Simulation summary

| compound | symmetry | case | method | remark | result |
|---|---|---|---|---|---|
| tetragonal AgHI2 | I4/mcm, #140 | - | r²SCAN | without LO-TO splitting | ω_max(Γ) 715 1/cm |
| orthorhombic Ag3PS4 | Pmn21, #31 | - | PET-MAD-S 1.6 (machine-learned potential) | - | heat of formation -0.30 eV/atom |
| GaScInN3 | P2/m | - | HISS | - | computed Eg (direct) 2.450 eV |
| monoclinic In2B2N2SbAs | Cm, #8 | - | MS0 | - | computed energy band gap 0.00 eV |
| hexagonal Cu5Si | P-62m, #189 | -1% uniaxial strain along [11-20] | GGA-PBEsol | - | cell volume per atom 11.4 Å³ per atom |
| monoclinic TiSiN2O | Cc, #9 | - | PET-OMAD-S (machine-learned potential) | - | B0 98 GPa |
| 1T-NbTe2 | - | -0.5% uniaxial strain along [1-100] | HSE06+D3(BJ) | - | density of states within about 0.2 eV of the Fermi energy 0.496 states/eV per atom; Fermi velocity averaged over the Fermi surface 5.871 10⁵ m/s; E_strain 0.195 meV/atom; uniaxial tensile stress (negative in compression) -0.518 GPa |
| orthorhombic HfCoZn | Cmcm, #63 | +0.75% uniaxial strain along [100] | r²SCAN | without LO-TO splitting | ω_max(Γ) 262 1/cm |
| trigonal Zr2HfC2N | P-3m1, #164 | on the lattice of Zr2NbC2N | GGA-PBEsol | - | phonon contribution to the basal-plane electrical resistivity at 300 K 8.760 μΩ-cm; c-axis electron-phonon resistivity at 300 K 12.13 μΩ-cm; electron-phonon coupling strength λ 0.287; electronic mean free path at T = 300 K 16.04 nm |
| cubic TiPdZnIn | F-43m, #216 | - | PET-OMat-S (machine-learned potential) | - | modulus of rigidity (Hill average) 24.32 GPa; modulus of elasticity (Hill average) 68.12 GPa; elastic stiffness constant C11 120.9 GPa; elastic stiffness constant C12 110.4 GPa; elastic stiffness constant C44 58.31 GPa; ν_VRH 0.400 |
| tetragonal BaCaSr4In2O2 | I4/mmm, #139 | - | GGA-PBEsol | - | B0 42 GPa |
| trigonal NaInSnF6 | P312, #149 | - | r²SCAN+SOC | - | heat of formation -2.61 eV/atom |
| tetragonal BaZn2GeAs | I4mm, #107 | - | SevenNet-0 (machine-learned potential) | - | B0 49 GPa |
| tetragonal HfPd2Ni | I4/mmm, #139 | - | GGA-PBEsol | doubtful: differences from other cells or methods may come from unequal k-meshes, smearings or other settings | B0 198 GPa |
| hexagonal Nb4B2SnTe | P-6m2, #187 | +2.4% uniaxial strain along [11-20] | r²SCAN | - | cell length a 3.429 Å; lattice parameter c 13.06 Å; mass per unit volume 7.878 g/cc; mean NN distance 2.435 Å; minimum distance from B to its nearest neighbors 2.272 Å; distance from B to its farthest first-shell neighbor 2.309 Å |
| rhombohedral H6O2ICl | R3m, #160 | -2% biaxial strain in the (0001) plane | HSE06+D3 | - | cell volume per atom 14.4 Å³ per atom |
| monoclinic FePtNi10 | C2/m, #12 | - | GGA-PBEsol | - | cell volume per atom 10.9 Å³ per atom |
| rhombohedral MgZn4Se3Te2 | R3m, #160 | +1% biaxial strain in the (0001) plane | r²SCAN | without LO-TO splitting | ω_max(Γ) 308 1/cm |
| In3GaTeSeS2 | Pm | - | r²SCAN | - | relative permittivity εr (electronic contribution, averaged over directions) 9.586; orientationally averaged refractive index in the long-wavelength limit 3.096 |
| NiCo2SiGe | P-6m2 | - | HSE | - | B0 205 GPa |
| orthorhombic Pb2Mg2STe2Se | Amm2, #38 | - | r²SCAN | doubtful: the gap is so narrow that the bands may be inverted | direction-averaged hole mass mh (harmonic mean) 0.192 m0 |
| tetragonal InBSb2 | P-4m2, #115 | - | GGA-PBEsol | - | density of states within about 0.2 eV of the Fermi energy 0.145 states/eV per atom |
| Zn4S3Se | R3m | - | GGA-PBEsol | - | computed energy band gap 1.53 eV |
| trigonal SrMgRh2Ge2 | P-3m1, #164 | - | r²SCAN | - | heat of formation -0.73 eV/atom |